Simulation summary

Al3NiY3Ge2 in P-62m by vdW-DF -> DOS within ~0.2 eV of EF 0.511 states/eV per atom
Rh3Ta2 in Fdd2 by DFT-PBEsol -> cell volume per atom 15.2 A^3/atom
Rb2TeCl4Br2 in I4/mmm by hybrid DFT (HSE06) -> cell parameter a 7.534 Å, lattice parameter c 10.69 Å, density 3.284 g cm⁻³, average nearest-neighbor distance ⟨dNN⟩ 2.848 Å, average nearest-neighbor distance around Rb (CN = 12) 3.773 Å
In3Pd4Mg in I4/mmm, neutral palladium-on-magnesium antisite (PdMg), supercell size: 32 atoms, reference: pure elements by hybrid DFT (HSE06) (remark: doubtful: it includes the strain energy of another functional's geometry) -> ΔEf 0.85 eV